Simulation summary

| compound | space group | case | method | result |
|---|---|---|---|---|
| InGaAl2P4 | #160 | (10-10) in-plane biaxial strain of -0.75% | GFN1-xTB (tight binding) | ΔE vs. the undeformed cell 1.068 meV atom⁻¹; average in-plane stress (σxx + σyy)/2 (tensile > 0) -1.010 GPa |
| WMo2N3 | #164 | under uniaxial strain of -2% in the [1-100] direction | MACE-MPA-0 (machine-learned potential) | ΔE vs. the undeformed cell 7.116 meV atom⁻¹; longitudinal stress in uniaxial tension (+) or compression (−) -11.67 GPa |
| BaCaTi2O6 | I-42m | +2.4% biaxial strain in the (100) plane | PET-MAD-S 1.6 (machine-learned potential) | ΔE vs. the undeformed cell 15.23 meV atom⁻¹; average in-plane stress (σxx + σyy)/2 (tensile > 0) 8.097 GPa |
| Pb2ZrTiO6 | #25 | (010) in-plane biaxial strain of -1% | GGA-PBE | ΔE vs. the undeformed cell 1.477 meV atom⁻¹; average in-plane stress (σxx + σyy)/2 (tensile > 0) -1.489 GPa |
| La3Ni4Si4 | #71 | (001) in-plane biaxial strain of -1% | PET-MAD-S 1.6 (machine-learned potential) | ΔE vs. the undeformed cell 1.590 meV atom⁻¹; average in-plane stress (σxx + σyy)/2 (tensile > 0) -1.385 GPa |
| B20 CoSi | P213 | -1.5% biaxial strain in the (001) plane | WC | ΔE vs. the undeformed cell 6.553 meV atom⁻¹ |
| Sr5Al9 | R-3m | +2% biaxial strain in the (0001) plane, other dimensions held | PET-OMAD-S (machine-learned potential) | ΔE vs. the undeformed cell 6.413 meV atom⁻¹; average in-plane stress (σxx + σyy)/2 (tensile > 0) 2.053 GPa |
| Au4Zn | R-3m | -1.2% biaxial strain in the (0001) plane | MACE-MPA-0 (machine-learned potential) | ΔE vs. the undeformed cell 1.882 meV atom⁻¹; average in-plane stress (σxx + σyy)/2 (tensile > 0) -1.474 GPa |
| NbMo5N6 | C2/m | -1.5% uniaxial strain along [001] | PET-OMat-S (machine-learned potential) | ΔE vs. the undeformed cell 4.339 meV atom⁻¹; longitudinal stress in uniaxial tension (+) or compression (−) -9.157 GPa |
| ZrMo2O8 | P-3m1 | +1.5% biaxial strain in the (0001) plane, other dimensions held | PET-OMat-S+D3(BJ) (machine-learned potential) | ΔE vs. the undeformed cell 3.634 meV atom⁻¹; average in-plane stress (σxx + σyy)/2 (tensile > 0) 2.252 GPa |
| PtPd2NiSi4 | #99 | (001) in-plane biaxial strain of -1.2% | MACE-MPA-0 (machine-learned potential) | ΔE vs. the undeformed cell 3.303 meV atom⁻¹; average in-plane stress (σxx + σyy)/2 (tensile > 0) -3.261 GPa |
| Pb2ZrSnSe6 | #8 | strained +1.5% in shear between [100] and [010] | PET-OMat-S (machine-learned potential) | ΔE vs. the undeformed cell 0.229 meV atom⁻¹; shear component of the stress tensor 0.144 GPa |
| HfZr3O8 | #121 | (110) in-plane biaxial strain of -0.8% | GGA-PBE | ΔE vs. the undeformed cell 1.293 meV atom⁻¹; average in-plane stress (σxx + σyy)/2 (tensile > 0) -2.046 GPa |
| CuCl | #141 | under uniaxial strain of +2.4% in the [100] direction | PET-MAD-S 1.6 (machine-learned potential) | ΔE vs. the undeformed cell 0.762 meV atom⁻¹; longitudinal stress in uniaxial tension (+) or compression (−) 0.470 GPa |
| Fe2CoPd5 | #123 | (100) in-plane biaxial strain of -0.75% | EAM (force field) | ΔE vs. the undeformed cell 1.361 meV atom⁻¹; average in-plane stress (σxx + σyy)/2 (tensile > 0) -2.131 GPa |
| Ga2SeS | #187 | under uniaxial strain of -1.6% in the [11-20] direction | PBE+D3(BJ) | ΔE vs. the undeformed cell 1.892 meV atom⁻¹; longitudinal stress in uniaxial tension (+) or compression (−) -1.542 GPa |
| Pb3CdTe4 | #74 | (100) in-plane biaxial strain of -1.6% | PET-OMAD-S (machine-learned potential) | ΔE vs. the undeformed cell 6.489 meV atom⁻¹; average in-plane stress (σxx + σyy)/2 (tensile > 0) -2.141 GPa |
| ScInAl2N4 | #10 | (001) in-plane biaxial strain of -2% | PET-OMat-S (machine-learned potential) | ΔE vs. the undeformed cell 13.39 meV atom⁻¹; average in-plane stress (σxx + σyy)/2 (tensile > 0) -10.83 GPa |
| W2Mo2SSe7 | #8 | (100) in-plane biaxial strain of -1.5% | CHGNet 0.3.0+D3(BJ) (machine-learned potential) | ΔE vs. the undeformed cell 5.950 meV atom⁻¹; average in-plane stress (σxx + σyy)/2 (tensile > 0) -3.150 GPa |
| marcasite-type RuSb2 | Pnnm | +2% biaxial strain in the (001) plane, other dimensions held | rev-vdW-DF2 | ΔE vs. the undeformed cell 16.57 meV atom⁻¹; average in-plane stress (σxx + σyy)/2 (tensile > 0) 5.627 GPa |
| WMoS2Te2 | - | 2D form, biaxially strained in plane by +1.2% | PET-OMAD-S (machine-learned potential) | ΔE vs. the undeformed cell 3.316 meV atom⁻¹; mean in-plane 2D stress (positive = tensile) 1.376 N/m |
| Pd2Ni2SiGe3 | Pm | +1% biaxial strain in the (001) plane | SevenNet-l3i5 (machine-learned potential) | ΔE vs. the undeformed cell 0.574 meV atom⁻¹; average in-plane stress (σxx + σyy)/2 (tensile > 0) 0.599 GPa |
| WO3 | #63 | under uniaxial strain of +1.2% in the [001] direction | r²SCAN | ΔE vs. the undeformed cell 2.218 meV atom⁻¹; longitudinal stress in uniaxial tension (+) or compression (−) 4.450 GPa |
| Mg2TiSiO6 | #146 | ε = -3% along [1-100], all other strain components zero | rigid-ion Morse (force field) | ΔE vs. the undeformed cell 10.46 meV atom⁻¹; longitudinal stress in uniaxial tension (+) or compression (−) -11.70 GPa |
| Sn3GeSi2N8 | #44 | biaxially strained by -2.4% in the (010) plane, cell otherwise fixed | PET-OMAD-S (machine-learned potential) | ΔE vs. the undeformed cell 22.55 meV atom⁻¹; average in-plane stress (σxx + σyy)/2 (tensile > 0) -14.16 GPa |
| HfTi3Si4 | Pm | +1.2% uniaxial strain along [001] | MACE-MPA-0 (machine-learned potential) | ΔE vs. the undeformed cell 0.979 meV atom⁻¹; longitudinal stress in uniaxial tension (+) or compression (−) 1.695 GPa |
| Fe2GeS2Se | Pc | -0.8% uniaxial strain along [001] | PET-OMAD-S (machine-learned potential) | ΔE vs. the undeformed cell 0.665 meV atom⁻¹; longitudinal stress in uniaxial tension (+) or compression (−) -1.986 GPa |
| PtPdSnSi | #26 | biaxially strained by -1.5% in the (010) plane, cell otherwise fixed | PET-OMat-S (machine-learned potential) | ΔE vs. the undeformed cell 6.798 meV atom⁻¹; average in-plane stress (σxx + σyy)/2 (tensile > 0) -4.145 GPa |
| Ta2NbCrN4 | #156 | (0001) in-plane biaxial strain of +3.6% | PET-MAD-S 1.6 (machine-learned potential) | ΔE vs. the undeformed cell 0.872 meV atom⁻¹; average in-plane stress (σxx + σyy)/2 (tensile > 0) -9.920 GPa |
| Li4Br3Cl | Pm-3m | +3.38% shear strain between [001] and [110] | PET-OMat-S+D3(BJ) (machine-learned potential) | ΔE vs. the undeformed cell 1.488 meV atom⁻¹; shear component of the stress tensor 0.770 GPa |
| MgGeNP | P3m1 | -1% uniaxial strain along [11-20] | PET-OMAD-S+D3(BJ) (machine-learned potential) | ΔE vs. the undeformed cell 0.830 meV atom⁻¹; longitudinal stress in uniaxial tension (+) or compression (−) -1.570 GPa |
| In2Ga3AlP6 | #8 | under uniaxial strain of +3% in the [010] direction | GFN1-xTB (tight binding) | ΔE vs. the undeformed cell 5.946 meV atom⁻¹; longitudinal stress in uniaxial tension (+) or compression (−) 2.696 GPa |